{"formula": "Ba3Mg2As4", "sg": "C2/m", "xc": "SevenNet-l3i5 (machine-learned potential)", "K0 [GPa]": 37}
{"formula": "Y2RuCoSi2", "sg": "P-4m2", "case": "neutral H interstitial, 24-atom cell", "xc": "r²SCAN", "DOS near EF (about ±0.4 eV) [states/eV per atom]": 0.486}